Computed values

Crystal & Case & Functional & Remark & Result \\
\hline
hexagonal La$_2$O$_3$ & complex formed by an Y atom occupying a La lattice site and an O vacancy defect, charge state +2, at the O site coordinated by 4 La at 2.37–2.45 Å & r²SCAN & such values missed their lab check, which had only other elements & initial-state La 3d BE shift vs. the perfect crystal (avg. of 3 atoms, 3.2 Å from defect center) 0.13 eV; initial-state La 3d BE shift vs. the perfect crystal (avg. of 4 atoms, 4.0 Å from defect center) 0.30 eV; initial-state La 3d BE shift vs. the perfect crystal (avg. of 2 atoms, 4.7 Å from defect center) 0.00 eV; La 3d initial-state CLS (binding-energy scale, perfect-crystal reference) of one atom at a distance of 4.9 Å from the defect centre 0.31 eV \\
rhombohedral perovskite AlLaO$_3$ & Bi atom occupying an Al lattice site, charge state 0 & r²SCAN & such values missed their lab check, which had only other elements & La 3d initial-state CLS (binding-energy scale, perfect-crystal reference) of one atom at a distance of 3.3 Å from the defect centre 0.15 eV; lanthanum 3d initial-state chemical shift in binding energy, referenced to the perfect lattice and averaged over the 3 atoms in the lower-valued of 2 distinct sets lying 3.4 Å from the centre of the defect -0.19 eV; La 3d BE(defective) − BE(pristine), initial state only, 3-atom mean for the higher-valued of 2 kinds of site at 3.4 Å from the defect centre -0.09 eV; La 3d initial-state CLS (binding-energy scale, perfect-crystal reference) of one atom at a distance of 3.5 Å from the defect centre 0.03 eV; initial-state Al 2p BE shift vs. the perfect crystal (avg. of 3 atoms, 3.8 Å from defect center) -0.27 eV \\